Simulation summary

Task: estimate the r²SCAN+rVV10 result for a surface Si atom (bonded to 3 O, and to S of the adsorbate; 1.0 Å below the adsorbate-free surface's top heavy atom) beside reacted atomic S (turned into HOS (with OH from the slab, on Si)) on hydroxylated α-quartz SiO2(0001) (9.7 geminal OH/nm²) (coverage 0.70 × 10¹⁴ cm⁻²) (remark: other products may be lower).
Answer: minimum Si–O bond length 1.62 Å, Si-O bond length (max) 1.63 Å and interatomic distance of the Si-S bond (substrate to adsorbate) 2.12 Å